Calculated properties

gaseous Ru(acac)2(NH2)2(CO), acac: acetylacetonate; ωB97M-V//ωB97X-D3(BJ) (remark: a species has a lower, rearranged form); GS spin multiplicity 1